First-principles data

Crystal; Symmetry; Case; Functional; Remark; Result; experiment
free-standing 1T-SnS₂ monolayer with Ti at the S site; -; -; rev-vdW-DF2; "the same atoms are lower as another defect; an unsure charge correction; its spin or shape changed in this method; such values missed their lab check"; "transition level ε(2+/+) measured from the VBM 0.33 eV; transition level ε(2+/+) measured down from the CBM 1.15 eV; ε(+2/+1) vs. vacuum -6.61 eV"; -
c-Si; -; substitutional magnesium atom; DD-RSH-CAM; a charge may not be stable; "transition level ε(-/2-) measured from the VBM 0.93 eV; transition level ε(-/2-) measured down from the CBM 0.16 eV"; -
bixbyite In₂O₃; #206; indium-site nickel, 6-fold O-coordinated In site, mean distance 2.18 Å, total magnetic moment 0 μB for q = +1 and 1 μB for q = 0; hybrid DFT (HSE06); -; "transition level ε(+/0) measured from the VBM 1.06 eV; transition level ε(+/0) measured down from the CBM 1.55 eV"; -
hafnium oxide (HfO₂); #29; hafnium-site ruthenium; DD-RSH-CAM; less sure for a partly filled d or f shell; "transition level ε(+/0) measured from the VBM 2.44 eV; transition level ε(+/0) measured down from the CBM 4.66 eV; transition level ε(0/-) measured from the VBM 3.25 eV; transition level ε(0/-) measured down from the CBM 3.85 eV; transition level ε(-/2-) measured from the VBM 4.67 eV; transition level ε(-/2-) measured down from the CBM 2.43 eV"; -
alpha-Ge; -; substitutional iron atom, net spin moment: 5 μB for charge -1, 4 μB for charge -2; DD-r²SCAN; -; "transition level ε(-/2-) measured from the VBM 0.61 eV; transition level ε(-/2-) measured down from the CBM 0.09 eV"; Ge (Fd-3m): defect level above the valence band 0.52 eV (for Fe, acceptor, second of two levels), defect level below the conduction band 0.27 eV (for Fe, second acceptor level of double acceptor)
Pb2ZrTiO6; R3m; interstitial Ta; hybrid DFT (HSE06); "a lower state may be missing; the guest may have taken a host atom's site; spin-orbit coupling matters here, and is left out; less sure for a partly filled d or f shell; the host's gap is unsure; this method missed its lab check"; "transition level ε(4+/3+) measured from the VBM 3.18 eV; transition level ε(4+/3+) measured down from the CBM 0.75 eV"; -
indium gallium zinc oxide (InGaZnO₄); #10; gallium antisite on the zinc site paired with the oxygen self-interstitial, ordered cation sublattice, most stable configuration taken separately for each charge state; hybrid DFT (HSE06); "the pair may not be bound; not checked against measurements"; "transition level ε(+/-) measured from the VBM 2.11 eV; pressure coefficient of the energy separation from the VBM up to the (+1/-1) level -12 meV/GPa; pressure coefficient of the depth of the (+1/-1) charge transition level below the conduction band edge 35 meV/GPa"; -
substitutional Mn on the Mo site in freestanding 2H-MoTe₂ monolayer; -; -; r²SCAN+rVV10; such values missed their lab check; "transition level ε(+/0) measured from the VBM 0.25 eV; transition level ε(+/0) measured down from the CBM 0.93 eV; ε(+1/0) vs. vacuum -4.83 eV; transition level ε(0/-) measured from the VBM 0.84 eV; transition level ε(0/-) measured down from the CBM 0.33 eV; ε(0/-1) vs. vacuum -4.23 eV"; -